At the r²SCAN level, Ag2SiF8 (#12) shows an energy above the hull (EAH) of 42 meV per atom, an E_coh of 3.80 eV atom⁻¹ and a crystal density of 4.70 g cm⁻³.
According to r²SCAN, SnPt4Sr2Sb3 (#115) has a plasma frequency of 4.48 eV, a vF,rms of 6.18 ×10⁵ m/s, a product of resistivity and mean free path of 16.1 ×10⁻¹⁶ Ω m², a ħω_p,min of 3.17 eV, a maximum plasma frequency of 5.01 eV and a best-axis ρλ of 13.3 ×10⁻¹⁶ Ω m².